Calculated properties

Crystal & System & Functional & Remark & Result \\
\hline
bare Mo(110) & reaction MoO2Cl2 → MoO2Cl2* (between the inhibitors) at a full inhibitor layer of ethanethiol (bound by EtSH → C2H5S* + ½ H2; 5.9 per nm²), less one molecule per cell,, 1.54 nm² cell & rev-vdW-DF2//r2SCAN+rVV10 & not checked against measurements & ΔE_rxn (separated reactants → adsorbed products) -3.26 eV \\
reaction Ru(EtCp)(dmpd)* + O* → Ru(CH3C(CH2)CHC(CH2)CH2)(EtCp)* + OH* on Ru(10-15) & dmpd: 2,4-dimethylpentadienyl & optB88-vdW//rev-vdW-DF2 & this method puts whole depositions too far uphill & ΔE of reaction with adsorbates at infinite separation -0.86 eV \\